Calculated properties

wurtzite GaN in P6_3mc, hexagonal, point defect Cu_Ga, charge 0, spin 1, about Cs symmetry, nucleus: Ga with 4 N at 1.94 to 1.96 Å, 3.23 Å from the atom with the most spin; DD-PBE0 on HSE06 geometries (remark: the sign means little, as η is near 1); nuclear quadrupole coupling constant (NQCC) of gallium-69 4.52 MHz